Simulation summary

H/Si(110) (1 H on each first-layer Si), reaction Si-H* + AsH3 → Si-AsH2* + H2, 1.25 nm² cell by HSE06-D3(BJ)//r2SCAN+rVV10 (remark: not checked against measurements) -> reaction energy (from the separated reactants to the adsorbed products) -0.55 eV, reaction energy (from the separated reactants to the separated products) -0.49 eV, desorption energy of the gaseous product 0.06 eV
amorphous Al2O3 with 7.2 OH per nm², reaction [C4H9O3P]H* + Mo(NtBu)2(NMe2)2 → [C4H9O3P]Mo(NtBu)2(NMe2)* + HNMe2 (Mo(NtBu)2(NMe2)2 = bis(tert-butylimido)bis(dimethylamido)molybdenum) at a full inhibitor layer of butylphosphonic acid (bound by BuPO3H2 + OH* → PC4H10O3* + H2O; 5.4 per nm²), 1.11 nm² cell by rev-vdW-DF2//r2SCAN+rVV10 (remark: not checked against measurements; a chelated product may be lower; one patch of a glass that a learned potential made; the reference layer relaxed to a lower form; the slab has a lower form) -> reaction energy (from the separated reactants to the adsorbed products) 0.19 eV, reaction energy (from the separated reactants to the separated products) 0.45 eV
bare Pt(111) surface, reaction [C5H14NSi]* + MoO2Cl2 → Cl* + [C5H14NSi]MoO2Cl* at a full inhibitor layer of (dimethylamino)trimethylsilane (bound by SiMe3(NMe2) → SiC5H14N* + ½ H2; 1.8 per nm²), 1.67 nm² cell by r2SCAN+rVV10 (remark: not checked against measurements) -> reaction energy (from the separated reactants to the adsorbed products) -1.02 eV
amorphous Ta2O5, reaction Ta-O + H2O → Ta-OH + H-O of one molecule with one Ta-O bond, mean over 3 typical bonds by rev-vdW-DF2 on r2SCAN+rVV10 geometries (remark: the same calculation in r2SCAN+rVV10 missed its lab check on reaction energies; a learned potential made the glass; the search is unsure in glasses with a metal; at some sites the attacked bond doesn't fully break) -> reaction energy (from the free gas and the empty glass, negative if favourable) 0.27 eV
elementary step SiH2F* + * → SiHF* + H* on TaSi2(10-12) with Si termination by r2SCAN+rVV10//rev-vdW-DF2 (remark: not checked against measurements; the surface itself rearranges) -> reaction energy (each species adsorbed separately) -0.37 eV
Si32C16O48H32 model of organosilicate glass (SiCOH) in which one bridge in four is CH2, reaction Si-O + HF → Si-F + H-O of one molecule with one Si-O bond, mean over 3 typical bonds by rev-vdW-DF2 on r2SCAN+rVV10 geometries (remark: the same calculation in r2SCAN+rVV10 missed its lab check on reaction energies; the glass is a bond-switching model) -> reaction energy (from the free gas and the empty glass, negative if favourable) 0.42 eV
SiCl2* dissociation to SiCl* + Cl* over the hexagonal MoSi2(10-11) surface with Si termination by optB88-vdW//rev-vdW-DF2 (remark: not checked against measurements) -> reaction energy (each species adsorbed separately) -0.36 eV
NH2NH(ads) → NH2(ads) + NH(ads) on Mo(111) by RPBE//rev-vdW-DF2 (remark: not checked against measurements) -> reaction energy (each species adsorbed separately) -1.81 eV
reaction RuCp(CO)2* → RuCp(CO)* + CO* on Ru(10-15) by RPBE//rev-vdW-DF2 (remark: this method puts whole depositions too far uphill) -> reaction energy (each species adsorbed separately) -0.48 eV
reaction Al(dmap)(CH3)* → Al(CH3)* + dmap* on Al-terminated θ-CuAl2(001), dmap: 1-dimethylamino-2-propoxide by rev-vdW-DF2 (remark: this method puts whole depositions too far uphill) -> reaction energy (each species adsorbed separately) 0.22 eV
surface dissociation step SiHCH3* + * → SiCH3* + H* on Co/Si-terminated CoSi2(110) by RPBE//rev-vdW-DF2 (remark: not checked against measurements) -> reaction energy (each species adsorbed separately) -0.35 eV
amorphous SiO2 with 4.1 OH per nm², reaction O-H* + SiHCl3 → O-SiCl3* + H2, 1.45 nm² cell by ωB97M-V//r2SCAN+rVV10 (remark: not checked against measurements; one patch of a glass that a learned potential made; the slab has a lower form) -> reaction energy (from the separated reactants to the adsorbed products) -1.20 eV, reaction energy (from the separated reactants to the separated products) -1.14 eV, desorption energy of the gaseous product 0.06 eV